{"compound": "Zr4Fe2Pt2SbAs3", "space_group": "C2, no. 5", "method": "DFT-PBEsol", "hole mass (harmonic mean over directions) [m_e]": 1.124}